Simulation summary

PtSSe (S-Pt-Se from the bottom) on PtSe2 at an upper-layer sliding of 1/6 of the long cell diagonal from AbC CbA stacking, lateral sites named A, B, C from below, anions in upper case, cations in lower case, layers strained to a common in-plane lattice, AbC AcB at 1/3 / r2SCAN+rVV10 (remark: not checked against measurements) / energy relative to AbC AcB stacking 72.33 meV per unit cell / interlayer spacing between the facing atomic planes 3.424 Å / electrostatic potential step (vacuum above minus below) 605.7 mV
a bilayer of ZrSSe (Se-Zr-S from the bottom) on ZrS2 with its upper layer shifted 5/6 of the cell's long diagonal from AbC CbA stacking, sites lettered from the bottom, anions in capitals, strained to a common lattice, AbC AcB is at 1/3 / r2SCAN+rVV10 (remark: not checked against measurements) / energy relative to AbC AcB stacking 40.04 meV per unit cell / interlayer spacing between the facing atomic planes 3.409 Å / electrostatic potential step (vacuum above minus below) 61.6 mV
PtS2-supported PtSSe layer (Se-Pt-S bottom to top) in the registry halfway between AbC AcB and AbC BaC, atomic planes listed from the bottom, A/B/C for anions, layers strained to share one in-plane unit cell / LDA (remark: not checked against measurements) / energy relative to AbC AcB stacking 40.16 meV per unit cell / interlayer spacing between the facing atomic planes 2.860 Å / electrostatic potential step (vacuum above minus below) -487.2 mV